With PET-OMat-S (machine-learned potential), we obtain for the (001) orthorhombic ZrMoGe surface [Pnma, orthorhombic] (16.6 Å thick) a surface energy of 2.06 J/m2.
Calculations on the (10-10) hexagonal hafnium(III) nitride surface [P63/mmc, hexagonal] (10.8 Å thick) with MS-B86bl (remark: doubtful: it includes the strain energy of another functional's geometry) yield a surface energy of 2.10 J/m2.
Calculations on the (100) surface of Sc2ZrIn [I4/mmm] (6.6 Å film) with BEEF-vdW yield a density of states N(E) averaged over approximately EF ± 0.2 eV of 1.881 states/eV per atom.
With PBEsol, we obtain for hexagonal Y2CuAs2 [P63/mmc, hexagonal] a ΔEf of -1.23 eV/atom.
With EV93, we obtain for Hf5Zn [Cmmm] a density of states N(E) averaged over approximately EF ± 0.2 eV of 0.924 states/eV per atom.
Calculations on an ultrathin sheet of rhombohedral HfZrSnS6 [R3, rhombohedral] (3 monolayers) with rVV10 yield a cleavage energy Ecl of 0.37 J/m2.
Calculations on tetragonal MgAu7Al2 [I4/mmm, tetragonal] with PET-MAD-S 1.6 (machine-learned potential) yield a B0 of 103 GPa.
Calculations on monoclinic Ca2IrRhGa [C2, monoclinic] with PBEsol yield a V/N of 19.9 A^3/atom.
With r2SCAN, we obtain for the (001) tetragonal Tl2ZnF4 surface [I4/mmm, tetragonal] (20.7 Å thick) a VBM depth below vacuum of 6.20 eV.
With PBEsol, we obtain for tetragonal La2Cr4SiGe3C2 [I4mm, tetragonal] a V/N of 14.6 A^3/atom.
Calculations on a neutral strontium-site vacancy (V_Sr) in rhombohedral SrHgO2 [R-3m, rhombohedral] (relative to the pure elements, supercell of 28 atoms) with MACE-MPA-0+D3(BJ) (machine-learned potential) yield a ΔEf of 8.08 eV.
Calculations on monoclinic NbPt4Pd2 [C2/m, monoclinic] with r2SCAN+SOC yield a calculated energy band gap of 0.00 eV.